Simulation summary

| formula | symmetry | functional | formation energy per atom [eV per atom] |
|---|---|---|---|
| Ag2In | P63/mmc | DFT-PBEsol | 0.0 |